Simulation summary

1. Zr$_6$Al$_2$CO (space group C2/m, #12): SevenNet-0 (machine-learned potential) Voigt–Reuss–Hill shear modulus 44.71 GPa, Young's modulus (Voigt–Reuss–Hill average) 120.7 GPa
2. Ga2AlP3 (space group Imm2): revTPSS calculated direct gap E$_g$,dir 1.968 eV
3. Pt$_3$PdSi$_4$ (space group Pm, #6), biaxially strained by -2.4% in the (001) plane: PBE largest Pd–ligand distance in the first coordination shell 2.934 Å, perpendicular strain ε$_⊥$ along the (001) normal 2.432 %
4. BaNiSTe (space group Pmm2, #25): PBEsol volume per atom 24.7 Å^3/atom
5. ZrPt$_3$Si$_4$ (space group Pm, #6), biaxially strained by -3% in the (001) plane: SevenNet-l3i5 (machine-learned potential) E$_{strain}$ 13.78 meV atom⁻¹, average in-plane stress (tensile positive) -4.546 GPa
6. InGaPAs (space group R3m, #160), biaxially strained by +1.5% in the (0001) plane: RPBE E$_{strain}$ 4.149 meV atom⁻¹, average in-plane stress (tensile positive) 1.778 GPa
7. SnGeSiO$_6$ (space group P2, #3): HSE06@PBE calculated band gap E$_g$ 4.75 eV
8. SnWO5 (space group Pmm2), at 4 GPa: PBEsol volume per atom 13.7 Å^3/atom
9. iron platinum (FePt) (space group Pm$\bar{3}$m, #221): r2SCAN (remark: not the ground state) DOS within ~0.2 eV of E$_F$ 1.118 states/eV per atom, Fermi velocity averaged over the Fermi surface 3.758 10⁵ m/s, near-E$_F$ spin polarization -72.43 %, maximum local spin moment 3.254 μB [observed: FePt (chemically ordered): ordered moment = 2.8 μB (for Fe, neutron diffraction)]
10. Ca$_2$ScTe$_3$F (space group I4mm, #107), under 3 GPa: PBE lattice parameter a 5.459 Å, lattice parameter c 13.81 Å, calculated density 4.253 g/cm3, average nearest-neighbor distance ⟨d$_{NN}$⟩ 2.485 Å, mean distance between the Ca site and its first-shell neighbors 2.913 Å
11. plumbous oxide (PbO), sheet: PBEsol CBM depth below vacuum 2.03 eV
12. HfTiGe$_2$ (space group Cmmm, #65): PBE volume per atom 17.6 Å^3/atom